DFT results

- TiP-type HfAs: r2SCAN meta-GGA shear modulus 72 GPa, E-modulus 184 GPa
- LiBa2HgPSF2 (P2221), (121) surface: r2SCAN meta-GGA (remark: may be polar) specific surface energy 0.54 J/m2
- In3SbS2 (Pmn2_1, no. 31): r²SCAN+rVV10 K_0 41 GPa
- CsPr2Te2I3 (Cmcm, no. 63): r2SCAN meta-GGA volume 45.6 Å^3/atom
- Ba2NiF6 (P-3m1, no. 164): r²SCAN+U+rVV10 calculated band-gap energy 5.44 eV
- Cu3Te4 (P-42m): r²SCAN+rVV10 volume 24.8 Å^3/atom
- CuGaSeS (I2_12_12_1, no. 24): r²SCANh magnetic moment 0.00 μ_B/atom
- Cu2CdSiS4 (P2_1/m, no. 11): HSE06 hybrid DFT calculated band-gap energy 2.20 eV [measured: Cu2CdSiS4 (orthorhombic, Pmn21): band gap = 2.45 eV]